Simulation summary

HSE06 on r2SCAN geometries predicts that an In atom (bonded to 6 O; 2.65 Å from the defect) at an O vacancy (charge +2; the missing O was bonded to 4 In; nearest metals In at 2.2 Å, In at 2.6 Å, In at 2.7 Å, In at 2.8 Å and In at 3.6 Å) in am-In2O3 (remark: such values missed their lab check, which had only other elements; a learned potential made the glass; includes a lasting rearrangement of the glass) has a quadrupole coupling C_Q of ¹¹⁵In of 185 MHz.

LAK on r2SCAN geometries predicts that an In atom (bonded to 5 O at 2.06 to 2.29 Å) in amorphous oxide with a metal composition of In:Ga:Zn = 10:1:1 (non-defective cell, melt-quench realization 5) (remark: such values missed their lab check, which had only other elements; a learned potential made the glass) has a quadrupole coupling C_Q of ¹¹⁵In of 238 MHz.

LAK on r2SCAN geometries predicts that an In atom (bonded to 5 O; 3.70 Å from the defect) at interstitial H (charge +1; as a hydroxyl; nearest metals Ga at 2.5 Å, Ga at 2.5 Å, Ga at 3.3 Å, Zn at 3.4 Å and Ga at 3.5 Å) in amorphous In-Ga-Zn oxide (In:Ga:Zn = 1:3:2) (remark: such values missed their lab check, which had only other elements; a learned potential made the glass) has a quadrupole coupling C_Q of ¹¹⁵In of -302 MHz.

LAK on r2SCAN geometries predicts that an In atom (bonded to 7 O; 3.72 Å from the defect) at interstitial H (charge +1; as a hydroxyl; nearest metals In at 2.5 Å, In at 2.5 Å, In at 2.7 Å, Ga at 2.7 Å and Ga at 2.7 Å) in a-In-Ga-O (cation ratio In:Ga = 1:2) (remark: such values missed their lab check, which had only other elements; a learned potential made the glass) has a quadrupole coupling C_Q of ¹¹⁵In of -115 MHz.

LAK on r2SCAN geometries gives an In atom (bonded to 5 O; 3.42 Å from the defect) at interstitial H (charge -1; as a hydroxyl; nearest metals Zn at 2.5 Å, Zn at 2.6 Å, Zn at 2.6 Å, In at 2.7 Å and In at 2.8 Å) in a-In-Zn-O (cation ratio In:Zn = 2:1) (remark: such values missed their lab check, which had only other elements; a learned potential made the glass; it may ionize in a larger cell; metals trap two of the electrons, and in HSE06 such forms are almost never as stable as charge +1) a quadrupole coupling C_Q of ¹¹⁵In of -212 MHz.

LAK on r2SCAN geometries predicts that an In atom (bonded to 5 O; 2.51 Å from the defect) at interstitial H (charge +1; as a hydroxyl; nearest metals Zn at 2.3 Å, Zn at 2.4 Å, In at 2.5 Å, In at 2.7 Å and Zn at 2.9 Å) in a-In-Zn-O (cation ratio In:Zn = 1:5) (remark: such values missed their lab check, which had only other elements; a learned potential made the glass) has a quadrupole coupling C_Q of ¹¹⁵In of -176 MHz.

r2SCAN predicts that an In atom (with a share of the trapped electrons; neighbours O at 2.09, 2.19, 2.27 and 2.56 Å; nearest metal In at 3.20 Å; 1.71 Å from the defect) at an O vacancy with one H 3.4 Å away (charge -1; as H on metal; the missing O was bonded to 3 In and 1 Zn; the metals nearest to the vacant site are In at 1.7 Å, In at 2.0 Å, In at 2.4 Å, In at 2.5 Å and Zn at 3.7 Å) in a-In-Zn-O (cation ratio In:Zn = 5:1) (remark: such values missed their lab check, which had only other elements; a learned potential made the glass; the structure isn't a minimum in HSE06; it may ionize in a larger cell; metals trap two of the electrons, and in HSE06 such forms are almost never as stable as charge +1) has a quadrupole coupling C_Q of ¹¹⁵In of -257 MHz and a field-gradient asymmetry η of 0.88.

r2SCAN with semicore states gives an In atom (bonded to 6 O at 2.07 to 2.41 Å) in a-In-Ga-O (cation ratio In:Ga = 3:1) (non-defective cell, melt-quench realization 8) (remark: such values missed their lab check, which had only other elements; a learned potential made the glass; the sign means little, as η is near 1) a quadrupole coupling C_Q of ¹¹⁵In of 160 MHz.

HSE06 on r2SCAN geometries predicts that an In atom (bonded to 5 O; 2.13 Å from the defect) at an O vacancy (charge +2; the missing O was bonded to 2 In and 1 Ga; nearest metals In at 2.1 Å, In at 2.7 Å, Ga at 3.0 Å, Ga at 3.0 Å and Ga at 3.2 Å) in amorphous In-Ga oxide (In:Ga = 1:1) (remark: such values missed their lab check, which had only other elements; a learned potential made the glass; includes a lasting rearrangement of the glass) has a quadrupole coupling C_Q of ¹¹⁵In of 341 MHz.

LAK on r2SCAN geometries gives an In atom (bonded to 6 O; 2.56 Å from the defect) at an O vacancy holding two H (charge +2; as one H on metal and a hydroxyl; the missing O was bonded to 2 In and 1 Ga; nearest metals Ga at 1.8 Å, In at 2.1 Å, In at 2.5 Å, Ga at 2.9 Å and Zn at 3.1 Å) in amorphous oxide with a metal composition of In:Ga:Zn = 2:3:1 (remark: such values missed their lab check, which had only other elements; a learned potential made the glass) a quadrupole coupling C_Q of ¹¹⁵In of -240 MHz.

r2SCAN gives an In atom (neighbours O at 2.12, 2.18, 2.21 and 2.31 Å; H at 1.74 Å; nearest metal Ga at 3.02 Å; 1.74 Å from the defect) at an O vacancy with one H 2.1 Å away (charge -1; as H on metal; the missing O was bonded to 2 In and 1 Ga; the metals nearest to the vacant site are Ga at 1.5 Å, In at 1.7 Å, In at 2.3 Å, Ga at 3.8 Å and In at 3.9 Å) in amorphous oxide with a metal composition of In:Ga:Zn = 2:1:1 (remark: such values missed their lab check, which had only other elements; a learned potential made the glass; metals trap two of the electrons, and in HSE06 such forms are almost never as stable as charge +1) a quadrupole coupling C_Q of ¹¹⁵In of -398 MHz and a field-gradient asymmetry η of 0.32.

LAK on r2SCAN geometries gives an In atom (bonded to 5 O; to 6 O without the defect; 2.53 Å from the defect) at an O vacancy holding one H (charge -1; as H on metal; the missing O was bonded to 3 In and 1 Zn; nearest metals In at 2.0 Å, Zn at 2.4 Å, In at 2.4 Å, In at 2.5 Å and Zn at 2.9 Å) in amorphous oxide with a metal composition of In:Ga:Zn = 2:1:3 (remark: such values missed their lab check, which had only other elements; a learned potential made the glass; metals trap two of the electrons, and in HSE06 such forms are almost never as stable as charge +1; includes a lasting rearrangement of the glass) a quadrupole coupling C_Q of ¹¹⁵In of 170 MHz.